Calculated properties

formula & space group & system & method & density of electronic states g(E) within roughly 0.2 eV on either side of the Fermi level [states/eV per atom] & spin polarisation near the Fermi level [%] & largest local magnetic moment (spin contribution) [μ_B] \\
\hline
cubic MoAg6 & #225 & uniaxial strain ε = -1.5% along [111] & PBE & 0.468 & -3.64 & 2.984 \\